At the r²SCAN+rVV10 with HSE06 band edges level, a TiSi2(111) (Fddd) contact on KTaO3(110) (remark: this method failed a lab check: a barrier's change between two metals on one substrate) shows an electron barrier height of -0.23 eV and a hole barrier height of 3.66 eV.
At the r²SCAN with HSE06 band edges level, Rh deposited on 4H-SiC(000-1) (remark: this method failed its lab check) shows an electron barrier height of 1.21 eV and a hole barrier height of 1.92 eV.
At the r²SCAN with HSE06 band edges level, Ta3Sn on H-terminated diamond(110) (remark: this method failed its lab check) shows an electron barrier height of 4.86 eV and a hole barrier height of 0.43 eV.
According to r²SCAN with HSE06 band edges, RhSn2 deposited on SiGe(110) (remark: this method failed its lab check) has an electron barrier height of 0.76 eV and a hole barrier height of 0.27 eV.
At the r²SCAN with HSE06 band edges level, ErAs deposited on AlN(000-1) (remark: this method failed its lab check; 4f levels left out) shows an electron barrier height of 2.40 eV and a hole barrier height of 3.20 eV.
According to r²SCAN with HSE06 band edges, Mo2N deposited on AlN(0001) (remark: this method failed its lab check) has an electron barrier height of 2.95 eV and a hole barrier height of 2.65 eV.
According to r²SCAN with HSE06 band edges, YNi5 deposited on GaN(000-1) (remark: this method failed its lab check) has an electron barrier height of 0.65 eV and a hole barrier height of 2.50 eV.
At the hybrid DFT (HSE06) level, Ga_Si at the C49-TiSi2(010)/Si(001) interface (1.69×10¹⁴ cm⁻²) (remark: a nearly equal site gives another shift; an idealized interface; the same calculation in r2SCAN failed its lab check) shows an n-type Schottky barrier height of 0.75 eV and a p-type SBH of 0.40 eV.
At the r²SCAN with HSE06 band edges level, Sc3RuC4 on SiGe(110) (remark: this method failed its lab check) shows an electron barrier height of 0.66 eV and a hole barrier height of 0.37 eV.
According to r²SCAN+rVV10 with HSE06 band edges, Co(0001) on HfO2(100) (polar orthorhombic hafnia structure) has an electron barrier height of 2.05 eV.
At the r²SCAN+rVV10 with HSE06 band edges level, a WN(10-10) contact on InN(10-10) (remark: this method failed a lab check: a barrier's change between two metals on one substrate) shows an electron barrier height of -0.95 eV and a hole barrier height of 1.64 eV.
At the r²SCAN+rVV10 with HSE06 band edges level, P4/mbm Hf3Si2(111) on Ia-3 La2O3(110) (remark: this method failed a lab check: a barrier's change between two metals on one substrate) shows an electron barrier height of 1.02 eV and a hole barrier height of 3.90 eV.